Simulation summary

At the RPBE level, ordered Ge0.25Si0.75O2 (C2) shows an orientationally averaged effective hole mass (harmonic average) of 2.430 mₑ.
At the r2SCAN+D3(BJ) level, SnZnO2 (P4mm) (remark: doubtful) shows an orientationally averaged effective hole mass (harmonic average) of 2.213 mₑ.
According to optB88-vdW, a two-dimensional structure of ordered Hf0.5Zr0.5S2 (in-plane uniaxial ε = +3%, ⊥ shortest lattice translation, other dimensions kept constant) has an orientationally averaged effective hole mass (harmonic average) of 0.259 mₑ, an E(ε) − E(0) of 8.668 meV per atom and a uniaxial stress as force per unit width (positive for tension) of 2.360 N/m.
At the LAK level, ScYN2 (P4/mmm) shows an orientationally averaged effective hole mass (harmonic average) of 0.379 mₑ.
At the DFT (PBEsol) level, NbVK2O6 (Pm) (remark: doubtful) shows an orientationally averaged effective hole mass (harmonic average) of 1.633 mₑ.
At the r2SCAN meta-GGA level, Mg3SeTe2 (P3m1) shows an orientationally averaged effective hole mass (harmonic average) of 0.508 mₑ, a shear modulus (VRH average) of 14.70 GPa, an aggregate Young's modulus Y (VRH) of 39.33 GPa, a c11 of 64.01 GPa and a c12 of 29.98 GPa.
At the DFT (PBE) level, Bi7Cs3Se12 (Cm) (ε = +2% along [100], all other strain components zero) shows an orientationally averaged effective hole mass (harmonic average) of 0.309 mₑ.
Experiment gives unstrained SiC (alpha, wurtzite, P63mc) a hole mass of 1 m_e (300 K). According to DFT-LDA, 27R-carborundum (uniaxial strain ∥ [1-100]: -1%) has an orientationally averaged effective hole mass (harmonic average) of 0.719 mₑ.
At the DFT-LDA level, zinc-blende germanium carbide (-0.75% isotropic strain within the (110) plane) shows an orientationally averaged effective hole mass (harmonic average) of 0.361 mₑ, an E(ε) − E(0) of 2.416 meV per atom and a mean in-plane stress (negative in compression) of -3.749 GPa.
At the DFT-LDA level, ordered Hf0.5Zr0.5O2 (P2_1/c) shows an orientationally averaged effective hole mass (harmonic average) of 1.892 mₑ.
According to AM05+U, CuAlTi2O6 (R3) (-0.75% biaxial strain in the (0001) plane) (remark: doubtful) has an orientationally averaged effective hole mass (harmonic average) of 4.661 mₑ.
At the PBE+D3(BJ) level, CdLi2SiSe4 (I-4) (remark: doubtful) shows an orientationally averaged effective hole mass (harmonic average) of 1.183 mₑ.